First-principles data

According to r²SCAN+rVV10, a surface Si atom (bonded to 2 Si and Ge, and to O of the adsorbate; 2.8 Å below the adsorbate-free surface's top heavy atom) beside reacted RuO4 (split into O2Ru (on Ge and Si), O (on Si) and O (on Ge and Si)) on (OH + H)/Si0.5Ge0.5(100) (Si–OH and Ge–H on each dimer, alternate sides of the row) (adsorbate coverage of 0.82 per nm²) (remark: one random arrangement of the alloy; other products may be lower) has a shortest bond length Si-Si of 2.36 Å, a longest bond length Si-Si of 2.41 Å, a bond length Si-Ge of 2.37 Å and a bond length Si-O (to the adsorbate) of 1.71 Å. At the r²SCAN+rVV10 level, a surface Si atom (bonded to 3 Si, and to V of the adsorbate; level with the adsorbate-free surface's top heavy atom) beside the adsorbed product of the step Si-H* + VO(OiPr)3 → Si-VO(OiPr)2* + iPrOH on Si(100)-(2×1), with one H on each dimer atom (coverage 0.85 per nm²) (remark: the product may have lower forms) shows a shortest bond length Si-Si of 2.36 Å, a longest bond length Si-Si of 2.41 Å and a bond length Si-V (to the adsorbate) of 2.49 Å.